Simulation summary

1. surface of amorphous HfO$_2$, initially bare, where 2.5 O per nm² are each replaced by 2 Cl, recoil ejection of HfCl4 from the surface, whole HfCl$_4$ group kicked away from the surface along its normal, ligands shared with neighbours included, 2 Hf-O and 4 Cl-Hf surface bonds, Hf 2.38 Å below the topmost atom, 1.19 nm² slab cell at 0 K: r²SCAN (remark: a learned potential made the glass) mean partial charge from Bader analysis on the oxygen attached to it before momentum transfer -1.25 e